DFT results

At the r2SCAN level, Sc migration by the vacancy mechanism in TiSi (space group Pnma) (on Ti's site, paired with a vacancy of Ti, axes b < c < a) shows a Bader charge of Sc in the lowest-energy configuration of 1.43 e, a local magnetic moment on Sc in the most stable configuration of 0 μ_B, a ground-state relaxation volume of 4.2 Å³, a nearest scandium-silicon separation in the lowest-energy state of 2.61 Å and a nearest scandium-titanium separation in the lowest-energy state of 3.22 Å.